Computed values

Compound  Space group  System  Method  Remark  Result
HgTe3Zn2(0 1 0) slab  Cc  HgZnTe2 termination above Te, from the bulk band edges  r²SCAN+rVV10  -  electron affinity χ 4.32 eV
Cl2NpS2  C2/m  -  r²SCAN+rVV10  -  ΔEf -1.67 eV atom⁻¹
yttrium orthoaluminate  Pnma  europium substitutional on yttrium  HSE  -  (0/+1) charge transition level above the VBM 0.04 eV; (0/+1) charge transition level below the CBM 7.39 eV; (-1/0) charge transition level above the VBM 4.20 eV; (-1/0) charge transition level below the CBM 3.23 eV
CaMg3N4Si  I41/a  phosphorus substitutional on silicon  r²SCAN with HSE06 band edges  -  0–0 transition energy for hole capture starting from charge state 0 3.50 eV; lattice relaxation energy for hole capture by the 0 charge state 1.05 eV; ⟨ħω⟩ (h⁺ capture, initial q = 0) 60 meV; Huang–Rhys factor S (lower bound, hole capture, q = 0) 17.5; classical barrier height Eb for nonradiative h⁺ capture at q = 0 1.43 eV; peak emission energy Eem for hole capture at charge 0 (if radiative) 2.45 eV
wollastonite (calcium metasilicate)  P-1  silicon vacancy defect, site 2i at 0.23 0.55 0.32  HSE  further charges may be stable  (+1/+2) charge transition level above the VBM 1.22 eV; (+1/+2) charge transition level below the CBM 5.45 eV; (0/+1) charge transition level above the VBM 1.66 eV; (0/+1) charge transition level below the CBM 5.00 eV; (-1/0) charge transition level above the VBM 1.94 eV; (-1/0) charge transition level below the CBM 4.72 eV
Bi2CaHfO6  R3  lanthanum substitutional on calcium  r²SCAN with HSE06 band edges  -  (-1/+1) charge transition level above the VBM 3.12 eV; (-1/+1) charge transition level below the CBM 1.17 eV
ramsdellite-type titania(1 0 0) slab  -  O termination above Ti  r²SCAN  -  out-of-plane displacement of outer oxygen atoms (positive away from the slab centre) -0.01 Å
B2BaSe4  Cc  fluorine substitutional on selenium, site 4a at 0.1 0.22 0.53, in the growth that favours it most  r²SCAN+rVV10 with HSE06 band edges  further charges may be stable  charge-state +1 formation energy (EF at the VB maximum) 0.15 eV; charge-state -1 formation energy (EF at the VB maximum) 5.03 eV